Simulation summary

| crystal | symmetry | system | method | remark | result |
|---|---|---|---|---|---|
| rhombohedral Ga$_4$AlBN$_6$ | R3, #146 | - | HSE06 | - | computed E$_g$^dir 4.066 eV; harmonic mean of the directional hole effective masses 0.724 m₀ |
| tetragonal TiNb$_2$Si$_2$ | P4/mbm, #127 | - | PBEsol | - | volume 15 A^3/atom |
| monoclinic Zn$_3$Hg$_5$Se$_4$Te$_4$ | Cm, #8 | Cm ordered phase, 58% dissimilar pairs | revTPSS | doubtful: it includes the strain energy of another functional's geometry | ΔH$_f$ -0.2 eV/atom |
| Zr2CrWTa4C8 | P-1 | -1.5% biaxial strain in the (001) plane | HSE06 | - | computed E$_{gap}$ 0.0 eV |